| Formula | Space group | Case | Functional | Remark | Result | measured |
|---|---|---|---|---|---|---|
| monoclinic Ti10AuSb5 | C2 | neutral Sb vacancy (VSb) (next to 10 Ti), 32-atom supercell, referenced to the pure elements | r2SCAN | - | energy of formation 4.23 eV | - |
| monoclinic FeRhS4 | P21/c | - | HSE06 | - | near-Fermi-level density of states (DOS, window half-width ≈ 0.4 eV) 0.477 states/eV per atom | - |
| rhombohedral Ni6ZnAl8 | R-3 | - | r2SCAN+rVV10 | doubtful | near-Fermi-level density of states (DOS, window half-width ≈ 0.4 eV) 0.319 states/eV per atom | - |
| CoPt2Cu | - | (110) film, about 8 Å thick | r2SCAN | - | E_vac − EF 5.09 eV | - |
| RbNa2SbO4 | I222 | - | MACE-MPA-0 (machine-learned potential) | - | average volume per atom 17.9 Å³/atom | - |
| Ge3Si2 | Imm2 | neutral Ge interstitial, 30-atom cell | HSE06 | - | theoretical largest gap near EF 0.682 eV | Si0.4Ge0.6 (alloy, amorphous): optical gap 1.53 eV (film, hydrogenated (about 10 at.% H), E04 gap (absorption 10^4 cm-1), photothermal deflection spectroscopy) |
| double perovskite MgLa2ZrO6 | - | (0 1 0) surface, 8.6 Å slab | HSE06 | - | theoretical energy gap 4.67 eV | - |
| trigonal AcCuTeO6 | P312 | (11-20) surface, 7.8 Å slab | r2SCAN | - | specific surface energy 1.23 J/m2 | - |